We ran HSE06 with spin-orbit coupling on tetragonal BiOCl and found that its HSE06 Rashba fraction of the CBM spin texture is 0.00 %, its valley splitting energy at the top of the valence band with the HSE06 hybrid functional is 0.000 meV and its direct–fundamental bandgap difference ΔE_g in HSE06 with SOC is 0.50 eV.

When Cd2ZnTe3 (Cc) is calculated with HSE06 with spin-orbit coupling, the HSE06 Rashba fraction of the CBM spin texture is 0.00 %, the valley splitting energy at the top of the valence band with the HSE06 hybrid functional is 0.000 meV and the direct–fundamental bandgap difference ΔE_g in HSE06 with SOC is 0.00 eV.